Simulation summary

low-density a-InGaZnO₄ (ρ = 5.53 g/cm³), O atom (neighbours Zn at 1.98 Å (which has 4 O), In at 2.06 Å (5 O), In at 2.07 Å (5 O), In at 2.48 Å (6 O); 2.63 Å from the defect) at an O vacancy holding one H (charge +1; as H on metal; the missing O was bonded to 3 In and 1 Ga; nearest metals Ga at 1.9 Å, In at 2.2 Å, In at 2.4 Å, In at 2.6 Å and Zn at 3.3 Å); HSE06 on r2SCAN geometries (remark: such values missed their lab check; a learned potential made the glass; includes a lasting rearrangement of the glass); C_Q(¹⁷O) 3.62 MHz; electric-field-gradient (EFG) asymmetry η 0.29